Computed values

Calculations on Pt8GeSi7 [Cm] (+0.5% biaxial strain in the (010) plane) with PET-OMAD-S (machine-learned potential) yield a strain-induced change in total energy of 0.430 meV per atom and an average in-plane stress (σxx + σyy)/2 (tensile > 0) of 0.934 GPa.